DFT results

| Crystal | Space group | System | Functional | Remark | Result |
|---|---|---|---|---|---|
| WMo | Cmmm | (100) surface, 7.9 Å film | DFT-LDA | doubtful: it includes the strain energy of another functional's geometry | specific surface energy 4.28 J/m2 |
| MgZnH3F | No. 8 | - | DFT (PBE) | - | V/N 10.2 Å³ per atom |